DFT results

unsupported 8-cation-layer Hf0.5Zr0.5O2 (112) slab cleaved from the tetragonal P42/nmc phase, indexing cell 3.6 × 3.6 × 5.2 Å, alternate-plane Hf/Zr order, substitution per face: 1 × (2 F for one O) per 37 Å² / r2SCAN+rVV10 (remark: not checked against measurements; it may have no barrier to the lower form; only metastable) / cation layer 7–8 spacing (numbering from the higher-E_vac side): 1.626 Å